Simulation summary

Calculations on La grain-boundary diffusion in fcc Rh along the Σ5 (210)[001] symmetric tilt boundary with r²SCAN (remark: this method missed its lab check) yield an E(substitutional La) − E(most stable La state there) of 1.27 eV, an energy of the La_Rh–v_Rh pair above the most favourable La configuration there of 0.00 eV and an excess energy of interstitial or interstitialcy La over the most favorable La state there of 2.19 eV.

With r2SCAN with half a core hole, we obtain for an O atom (neighbours Zn at 1.98 Å (which has 4 O), In at 2.15 Å (5 O), In at 2.20 Å (5 O), In at 2.27 Å (6 O)) in a-In–Ga–Zn–O with cation ratio In:Ga:Zn = 2:1:3 (sample 5, generated by quenching, no defect introduced, smeared by 1 eV, energy axis anchored to the peak position measured for ZnO) (remark: such values missed their lab check; a learned potential made the glass) a position of the 5th of 5 absorption peaks at the O K edge of 546.9 eV.

Calculations on gaseous SiF3(OPh) (name: trifluoro(phenoxy)silane) with G0W0@ωB97X-D3(BJ)//ωB97X-D3(BJ) yield a negative of the energy of occupied level 7 relative to vacuum, counted from the highest, degenerate levels grouped of 15.0 eV, a negative of the energy of occupied level 8 relative to vacuum, counted from the highest, degenerate levels grouped of 15.0 eV, a negative of the energy of occupied level 9 relative to vacuum, counted from the highest, degenerate levels grouped of 15.6 eV, a negative of the energy of occupied level 10 relative to vacuum, counted from the highest, degenerate levels grouped of 15.8 eV, a negative of the energy of occupied level 11 relative to vacuum, counted from the highest, degenerate levels grouped of 16.1 eV and a negative of the energy of occupied level 12 relative to vacuum, counted from the highest, degenerate levels grouped of 16.3 eV.

With r²SCAN, we obtain for an interstitial Be atom paired with Cd on the Ga site in alpha-GaN (charge +1, C1 but nearly Cs symmetry, local vibrational mode: the 5th highest of 7, mostly of atoms other than the defect's Be, in a phonon gap) (remark: its lab check passed, but had no case like this) a vibrational frequency in the harmonic approximation of 493 1/cm.

With rev-vdW-DF2, we obtain for the reaction Al(CH3CH(CH2)CH3)3Cl* + Cu* → Al(CH3CH(CH2)CH3)2Cl* + Cu(CH3CH(CH2)CH3)* on Al/Cu-terminated η2-CuAl(001) (axes b < c < a) (remark: this method missed its lab check; only an estimate, as no saddle converged) a transition-state energy relative to the separately adsorbed reactants of 0.64 eV.

Calculations on an O atom (bonded to 2 Ga and 1 Zn; to 1 In, 2 Ga and 1 Zn without the defect; 3.46 Å from the defect) at interstitial H (charge -1; as a hydroxyl; nearest metals Ga at 2.5 Å, In at 2.6 Å, Zn at 2.6 Å, Zn at 3.0 Å and In at 3.1 Å) in a-In–Ga–Zn–O with cation ratio In:Ga:Zn = 3:2:1 with r²SCAN (remark: such values missed their lab check; a learned potential made the glass; it may ionize in a larger cell; metals trap two of the electrons, and in HSE06 such forms are almost never as stable as charge +1; includes a lasting rearrangement of the glass) yield a NQCC C_Q for ¹⁷O of 3.32 MHz and a quadrupole asymmetry parameter η of 0.68.

Calculations on the gas-phase reaction WO(OH)3Cl + H2O → WO(OH)4 + HCl with r2SCAN-D4//ωB97X-D3(BJ) (remark: the same calculation in ωB97M-V missed its lab check on activation energies; the saddle lies below the separated products) yield a 298 K activation enthalpy for the singlet channel measured from the separated-reactant asymptote of -12.0 kJ/mol.

Calculations on a vacancy on the Al sublattice paired with an interstitial C atom in Al5W (P6_322, hexagonal) (V_Al on the 2b site) with PBEsol + defect scattering theory (remark: not checked against measurements; only the initial slope, as a whole at.% may add far less) yield a Tr(Δρ0)/(3c) (c → 0) of 35.5 μΩ cm per at.%.

With r²SCAN, we obtain for an In atom (with a share of the trapped electrons; neighbours O at 2.09, 2.19, 2.21 and 2.57 Å; nearest metal In at 2.74 Å; 1.56 Å from the defect) at an O vacancy with one H 3.9 Å away (charge -1; as H on metal; the missing O was bonded to 2 In and 1 Ga; the metals nearest to the vacant site are In at 1.6 Å, In at 2.0 Å, In at 2.9 Å, In at 3.5 Å and Ga at 3.5 Å) in amorphous InGaZnO4 with a low mass density of 5.24 g cm⁻³ (remark: a learned potential made the glass; metals trap two of the electrons, and in HSE06 such forms are almost never as stable as charge +1) a defect-induced increase in the s-electron population of the atom's sphere of 0.12.

Calculations on the reaction AsH3(g) + Cl* → AsH2* + HCl(g) (exchange with a surface group; the molecule's H atom bonds to the surface group's Cl atom, and the rest of the molecule stays on the surface) at a surface In atom on otherwise clean InP(110) surface (adjacent P-H group, surface supercell of 1.47 nm²) with rev-vdW-DF2//r2SCAN+rVV10 (remark: not checked against measurements) yield an adsorption energy before reaction (negative if bound) of -0.71 eV, an overall reaction energy, from separated reactants to separated products of 0.70 eV, a reaction energy to the adsorbed product state, referenced to the separated reactants, before desorption of 0.36 eV and an energy required to desorb the gaseous product of 0.34 eV.

With rev-vdW-DF2, we obtain for interstitial O in the subsurface of Si-terminated ZrSi2(021) (a, b, c with c < a < b, 1.6 atoms of O per nm², most favourable site in the first 2.58 Å under the surface) an O z-coordinate relative to the top atoms of the clean slab (positive towards vacuum) of -2.85 Å, a nearest-neighbor O–Si distance of 1.66 Å, a nearest-neighbor O–Zr distance of 2.03 Å and a Bader charge of the oxygen atom of -1.48 e.

Calculations on the third transition state in the aqueous cleavage of the Si-O bond of SiF-O at a corner of the prism Si6O9, on the edge between its two triangles, whose other corners bear H (a cluster model of SiO2) by F⁻ (3 further explicit waters, etchant at 1 mol/L, associative path; at this point: Si-O breaks and 3 H transfers) with ωB97M-V/SMD//B3LYP-D4 yield a Wiberg bond index of the Si–O bond to the leaving group of 0.39, an IAO charge on the central Si atom of 1.88 e and an IAO atomic charge on the departing O atom of -0.93 e.

Calculations on the elementary step SiH3N(CH3)2* → N(CH3)2* + SiH3* on CoSi(100) (Co/Si termination) precovered with 8.5 Cl per nm² (slab cell with a surface area of 1.17 nm²) with optB88-vdW//rev-vdW-DF2 (remark: the same calculation in rev-vdW-DF2 missed its lab check on clean surfaces' barriers; the surface itself rearranges; the layer rearranges into a higher form than its reference, and a lower one may exist; a lower path, on which other bonds change too, may exist; only an estimate, as no saddle converged; it binds differently on the clean surface) yield a transition-state energy relative to that on the clean surface, both referenced to the gas phase of 4.36 eV.

With r2SCAN+rVV10, we obtain for zinc blende Zn0.67Mg0.33O doped with In on 4.17% of cation sites, charge-compensated by cation vacancies on 2.08% of cation sites (0 GPa, Zn29Mg16In2O48 quasirandom supercell, single configuration) (remark: not checked against measurements) an energy difference from the wurtzite phase, E − E_wurtzite of 41.3 meV per formula unit.

Calculations on the band of the Si-O stretch of O bonded to Hf and Si (mixed with the Hf-O stretch of O bonded to Hf and Si; one mode per cell) at the reacting site after the step Hf-O-H* + ZnEt2 → Hf-O-ZnEt* + C2H6 (earlier: HfCl4 binds at O-H and loses Cl as HCl, then H2O replaces the grafted group's Cl with OH, releasing HCl (three times)) on (101) surface of α-cristobalite SiO2 with 4.9 Q³ silanols/nm² (1.6 nm² per periodic cell) with GGA-PBEsol (remark: not checked against measurements; another conformer than in r2SCAN+rVV10; the product may have lower forms; rough, from few k-points) yield an infrared intensity per cell, sum of the two in-plane polarizations of 84 km/mol.

With GGA-PBEsol, we obtain for scandium replacing copper at the 60-degree (1/2)⟨110⟩ dislocation in Cu (Fm-3m, cubic) (b = 1/2⟨110⟩, line direction ⟨110⟩, slip plane (111), defect spacing of 7.6 Å along the line) (remark: the same calculation in r2SCAN missed its lab check) a defect–dislocation interaction energy, with attraction counted as positive of 0.48 eV.

With r2SCAN with HSE06 band edges, we obtain for Sr on the Al site in ordered Ga0.75Al0.25P (P-43m, cubic) (ordered alloy, under the most favorable growth conditions for the defect, Δμ_Sr = -2.39 eV and Δμ_Al = -1.25 eV relative to the elemental phases) (remark: not converged with the cell's size; not checked against measurements) a defect formation energy at the valence band maximum (q = +1) of 3.54 eV, a defect formation energy at the valence band maximum (q = 0) of 3.65 eV, a defect formation energy at the valence band maximum (q = -1) of 4.39 eV and a midgap formation energy of 3.25 eV.

Calculations on Zr on the Hf site paired with Zr on the Hf site in monoclinic HfO2 (P2_1/c, monoclinic) (charge -1, spin 1/2, about C1 symmetry, nucleus: Hf with 7 O at 2.05 to 2.24 Å, 3.43 Å from the atom with the most spin) with r2SCAN on HSE06 geometries (remark: hardly checked against measurements for such a metal; the isotropic part lacks core polarization) yield an A_iso(¹⁷⁷Hf) of 12.8 MHz and a ¹⁷⁷Hf anisotropic hyperfine parameter b (A∥ = a + 2b) of -0.74 MHz.

Calculations on an interstitial Cr atom paired with Al on a lattice site in diamond cubic Si (Fd-3m, cubic) (global-minimum configuration found for each charge state) with r²SCAN yield a P_min (q = +1, EF at VBM), lowest principal value of the elastic dipole tensor Pij (P > 0 for expansion) of 3.8 eV, a middle eigenvalue of the elastic dipole tensor, charge state +1, EF at the valence band maximum (positive for lattice expansion) of 6.7 eV and a P1 in the +1 charge state for EF = Ev (elastic dipole principal values ordered P1 ≥ P2 ≥ P3, positive for dilatation of the crystal) of 10.0 eV.

With HSE, we obtain for Ti on the Zr site paired with Sc on the Zr site in monoclinic ZrO2 (P2_1/c, monoclinic) (charge 0, spin 1/2, about C1 symmetry, nucleus: Sc with 7 O at 2.12 to 2.34 Å, part of the defect, 2.19 Å from the atom with the most spin) (remark: not checked against measurements; a lower, rearranged state exists) an e²qQ/h of ⁴⁵Sc of 16.0 MHz and a η of 0.22.

With HSE, we obtain for interstitial H near the interface of HfO2 on Si(001) (6.9 Å into the amorphous HfO2 from interface 2, the lower (001) face of Si against HfO2, bonded to 1 O at charge +1, bonded to 2 Hf at charge -1) (remark: one site in one model) a H–O bond length, the shortest bond of the H atom, in charge state +1 of 0.998 Å.

Calculations on an N atom (bonded to 2 C and Hf, and to Ni of the surface) of intact adsorbed Hf(NEtMe)4 on clean NiSi(010) (Pnma setting, b the shortest axis) (adsorption density 0.44 nm⁻²) with r2SCAN ΔSCF on r2SCAN+rVV10 geometries (remark: its lab check passed, but had no case like this; the thin slab distorts; the surface is metastable, as it has a lower form) yield a N 1s binding energy (referenced to the Fermi level, calibrated to one measured line) of 398.71 eV.

With LC-ωPBE-D3(BJ)/SMD//B3LYP-D4, we obtain for the breaking of the Al-O bond in a cluster model of Al2O3, Al(OH)F(H2O)-OAl(OH)2(H2O), on reaction with HF in the aqueous phase (3 additional explicit waters, etchant concentration 1 mol/L, via initial coordination of the entering group to the metal) (remark: this method missed its lab check; the change with temperature is unreliable; the metal has fewer neighbors than in many solids, so may react far more easily than its film; the metal may hold too few waters; ωB97M-V's barriers on metals are below measured ones; forms with a further bridge, which can be much lower, were left out) a log10 of the per-bond transition state theory rate in s⁻¹ at 80 °C in 1 M etchant of 5.1.

With r2SCAN on r2SCAN+rVV10 geometries, we obtain for Br-doped 2H-MoTe2 (P63/mmc, 6.25% of Te sites substituted, 1.6×10²¹ cm⁻³) (bulk layered host, neutral dopants in periodic supercell geometry, lattice held at undoped r2SCAN+rVV10 values, site sym. m, w/o SOC) (remark: not checked against measurements; another form is close in energy, and other methods may prefer it; its carriers are neither clearly free nor bound; the conduction band edge is ill-defined) a shift due to doping of the lowest-lying minority-spin state of the split conduction band minimum (CBM) of -0.052 eV, a spectral weight of the lowest minority-spin CBM-derived level of 43 %, a ΔE on doping, 2nd-lowest split CBM level (minority spin) of 0.077 eV and a minority-spin spectral weight of the second-lowest CBM sublevel of 42 %.

Calculations on an O vacancy with added 2 F near the interface of amorphous Al2O3 on amorphous SiO2 (1.7 Å into the amorphous SiO2 from interface 1) with TASK (remark: one site in one model; includes a wider rearrangement of the stack; the same calculation in HSE06 missed its lab check) yield a +1/0 CTL referenced to the VBM of amorphous Al2O3 of 0.09 eV.

Calculations on the gas-phase dissociative ionization e⁻ + Zr(NMe2)3(SMe) → Zr(NMe2)3 + SMe⁺ (rearranged) + 2 e⁻ with PBE0-D3(BJ)//ωB97X-D3(BJ) (remark: not checked against measurements) yield a thermochemical onset at 0 K of 11.78 eV.

With r2SCAN on HSE06 geometries, we obtain for Cl on O's site next to interstitial O in alpha-Al2O3 (R-3c) (charge 0, spin 1/2, about C1 symmetry, nucleus: Al with 7 O at 1.87 to 2.18 Å, 1.95 Å from the atom with the most spin) (remark: this charge is never the stable one) an e²qQ/h of ²⁷Al of 2.75 MHz and a local spin population from Voronoi analysis of -0.007 electrons.

With DD-r2SCAN, we obtain for C on O's site in hexagonal La2O3 (P-3m1) (net spin 1 μB at charge -1 and 0 μB at charge -2) (remark: such barriers missed their lab check, and real ones can be far lower) a classical electron capture barrier at charge -1 from the configuration coordinate diagram of 0.38 eV and a Marcus electron-capture barrier, q = -1 of 0.38 eV.

With HSE06 on r2SCAN geometries, we obtain for MgZnO2 (Pmc21) with 6.25% of the O sites occupied by Cl (2.6×10²¹ cm⁻³) (ordered alloy, periodic array of neutral dopants, site beside 2 Mg and 2 Zn, at the undoped r2SCAN lattice, site symmetry m, no spin-orbit coupling) (remark: not checked against measurements; another form is close in energy, and other methods may prefer it) an rms electron–impurity matrix element times supercell volume at momentum transfer 0.96 Å⁻¹, 1.88 eV from the band edge of 30 eV Å³.

Calculations on a 5-atom Nb cluster on graphene (lowest flat-lying form) with r2SCAN+rVV10 (remark: the program warned about an electronic state) yield a shortest Nb-Nb distance in the cluster of 2.37 Å, a min. distance to a surface carbon atom of 2.20 Å, a Σq_Bader over the cluster atoms of 2.21 e, a total Hirshfeld spin moment of the cluster of 2.7 Bohr magnetons and a binding energy of the cluster to the surface, relative to the free cluster in the same frozen geometry (positive if bound) of 4.20 eV.

With rev-vdW-DF2, we obtain for the reaction RuCp2* → Ru(Cp)* + (Cp)* on Al-terminated RuAl(100) precovered with 14.9 Al per nm² (slab cell with a surface area of 1.61 nm²) (remark: this method missed its lab check on clean surfaces' barriers; the layer is metastable; DFT didn't follow the whole path; it binds differently on the clean surface; the clean surface's value is doubtful) a transition-state energy relative to that on the clean surface, both referenced to the gas phase of -1.76 eV.

Calculations on an O atom (bonded to 3 Ga; 3.38 Å from the defect) at interstitial H (charge -1; as a hydroxyl; nearest metals Zn at 2.5 Å, Ga at 2.5 Å, Zn at 2.6 Å, Ga at 2.8 Å and Ga at 3.0 Å) in amorphous Ga-Zn-O with Ga:Zn = 5:1 with HSE06 on r2SCAN geometries (remark: such values missed their lab check; a learned potential made the glass; metals trap two of the electrons) yield a NQCC C_Q for ¹⁷O of 6.00 MHz.